Simulation summary

A two-dimensional (2D) nanosheet of Pt₃SSe₅ (on the lattice of Sn3SSe5) was studied in DFT (PBEsol) (remark: doubtful), where its IP equals 5.86 eV. Within PBE0@PBE, a two-dimensional (2D) nanosheet of Bi₂Te₂Se (+1.6% biaxial strain in its plane) is found to have an IP of 6.14 eV. A two-dimensional (2D) nanosheet of BiAsSe₂Te (+2% biaxial strain in its plane) was studied in TPSS (remark: doubtful), where its IP equals 5.99 eV. A two-dimensional (2D) nanosheet of ordered MoS₁.₅Te₀.₅ (-1.5% biaxial strain in its plane) was studied in DFT (PBEsol), where its IP equals 5.20 eV. Within DFT (r2SCAN), a two-dimensional (2D) nanosheet of KBiCl₄ (on the lattice of AgBiCl4) is found to have an IP of 7.82 eV. Within revTPSS, a two-dimensional (2D) nanosheet of CdSeMoO₆ is found to have an IP of 8.49 eV. Within HSE06@PBE, a two-dimensional (2D) nanosheet of GaTe is found to have an IP of 5.67 eV. A two-dimensional (2D) nanosheet of GeSe (+3% biaxial strain in its plane) was studied in r2SCAN+rVV10, where its IP equals 5.10 eV. Within HSEsol, a two-dimensional (2D) nanosheet of BiSb₃Te₆ (+1% biaxial strain in its plane) is found to have an IP of 5.56 eV. A two-dimensional (2D) nanosheet of GeBi₂Te₄ (+2% biaxial strain in its plane) was studied in DFT (PBE) (remark: doubtful), where its IP equals 4.72 eV. A two-dimensional (2D) nanosheet of SiPH₆F was studied in DFT (PBEsol) (remark: doubtful), where its IP equals 7.24 eV. A sheet of Ga2SeS (+3% biaxial strain in its plane) was studied in PBE+SOC, where its IP equals 5.87 eV. Within HSE06@PBE, a two-dimensional (2D) nanosheet of GeSb₂S₂Te₂ (-0.8% biaxial strain in its plane) (remark: doubtful) is found to have an IP of 6.54 eV. A two-dimensional (2D) nanosheet of Ga₆TeSe₂S₃ (-0.8% uniaxial strain along a shortest lattice vector) was studied in HSE06@PBE (remark: doubtful), where its IP equals 6.47 eV. A sheet of P was studied in PBE+D3, where its IP equals 5.21 eV. Within DFT (PBE), a two-dimensional (2D) nanosheet of TiS₂ (on the lattice of TiSe2) is found to have an IP of 6.12 eV.